Simulation summary

W<sub>3</sub>Sc<sub>2</sub>O<sub>12</sub> [Pbcn] was studied in DFT-r2SCAN, where its effective mass of the electron polaron equals 4.8 m_0.
Within DFT-r2SCAN, the neutral Ru vacancy in RuGaO<sub>4</sub> [P2<sub>1</sub>/c] (Ru-rich) (remark: ends as Ga on Ru's site, 4.6 Å from a vacancy of Ga) is found to have a variation of the total magnetic moment of 4 μ_B.
RhAgS<sub>2</sub> [P6<sub>3</sub>/mmc] was studied in r2SCAN shifted to the HSE06 gap, where its direct-transition absorption coefficient α(589 nm) equals 5.8 per μm.
MnMgGe [Pnma] was studied in r2SCAN with spin–orbit coupling, where its orbital magnetic moment of manganese with spins along c equals 0.015 μ_B and its orbital moment of Mn for a-axis magnetisation equals 0.015 μ_B.
MnMgCa<sub>2</sub>Se<sub>4</sub> [P2/m] was studied in r2SCAN with spin–orbit coupling, where its orbital magnetic moment of manganese with spins along the b axis equals 0.011 μ_B and its orbital magnetic moment of manganese with spins along [1 0 0.03] equals 0.012 μ_B.
Within DFT-r2SCAN, Sc<sub>5</sub>Gd<sub>3</sub>O<sub>12</sub> [Ia-3d] (at 300 K) is found to have a 50% quantile of the κ<sub>L</sub>-weighted phonon frequency distribution of 45 cm-1 and a 90% quantile of the κ<sub>L</sub>-weighted phonon frequency distribution of 166 cm-1.
HfS<sub>2</sub>/BiTeI bilayer was studied in r2SCAN+rVV10 with HSE06 band edges, where its electron barrier from BiTeI into HfS<sub>2</sub> equals 0.457 eV.
CrAu<sub>2</sub>FeS<sub>4</sub> [P-3m1] was studied in DFT-r2SCAN, where its Θ<sub>CW</sub> equals -90 K.
Al<sub>2</sub>Au<sub>2</sub>AgLa [P-3m1] was studied in DFT-r2SCAN, where its electric field gradient V<sub>zz</sub> at Ag equals 1.41 ×10²¹ V/m².
Within GW (G0W0@HSE06), CdCu<sub>2</sub>GeTe<sub>3</sub>S [Cm] is found to have a calculated band gap of 1.0 eV.
Within r2SCAN with spin–orbit coupling, SnSrP [P4/nmm] (remark: The undoped crystal's own electrons and holes change the coefficient by 10 μV/K or more up to 10²¹ per cm³ at 300 K, up to 10²¹ at 600 K and up to 10²¹ at 900 K, and the second set's often at heavier doping and lower temperature too. Those values, of which some even have their sign reversed, hang on the overlap, and on giving electrons and holes the same relaxation time. r2SCAN can close a real gap. HSE06 gives these bands no gap) is found to have an undoped Seebeck coefficient at 300 K in the density-of-states scattering model of -6 μV/K and an undoped Seebeck coefficient at 600 K in the density-of-states scattering model of -8 μV/K.
A neutral V vacancy in Ti7VN8 [Fm-3m] (V-rich) was studied in DFT-r2SCAN, where its unrelaxed defect formation energy equals 2.53 eV.